MACE-MPA-0 (machine-learned potential) run on Er2PdAg [No. 123] finished: lowest optical phonon at the zone centre (negative if imaginary) = 61.19 cm⁻¹
SevenNet-0 (machine-learned potential) run on NaGaSSe [No. 24] finished: lowest optical phonon at the zone centre (negative if imaginary) = 54.07 cm⁻¹